r2SCAN meta-GGA predicts that Ga on Al's site next to interstitial H in wurtzite AlN (P63mc) (charge -1, atom: Ga with 4 N at 1.94 to 1.96 Å, part of the defect) has a net Bader charge on Ga in the ground state of 1.59 e.
rev-vdW-DF2 predicts that a 4-atom Ir cluster on hydroxylated α-Al2O3(0001), with 15.3 bridging OH per nm² (unreacted with the surface) (remark: the same calculation in r2SCAN+rVV10 missed its lab check; the flat form isn't level) has an energy of the heaped or upright form less the flat-lying form of -0.74 eV.